wurtzite GaN, Rh on the Ga site (Rh(Ga)), charge -1, spin 3/2, about C3v symmetry, nucleus: Ga with 4 N at 1.90 to 1.96 Å, 3.2 Å from the atom with the most spin, mean of 3 alike; PBEsol on HSE06 geometries (remark: the isotropic part lacks core polarization); isotropic ⁶⁹Ga hyperfine coupling a 0.89 MHz; axial ⁶⁹Ga hyperfine coupling b (A∥ = a + 2b) -0.72 MHz
TiF4 on Al-terminated Al3Ti(110) with 17.1 H atoms per nm² preadsorbed, periodic surface cell of 1.4 square nanometres; RPBE//rev-vdW-DF2 (remark: the same calculation in rev-vdW-DF2 missed its lab check on clean surfaces; the search may have missed a lower arrangement of the layer); adsorption energy (negative if bound) -0.39 eV